[PET-MAD-S 1.6 (machine-learned potential)] Pt4Pd4Bi (space group I4/mmm, tetragonal): enthalpy of formation = -0.1 eV per atom